Calculated properties

Calculations on GaHf₂P (#194) with DFT-HSE06 yield a bulk modulus B0 of 125 GPa.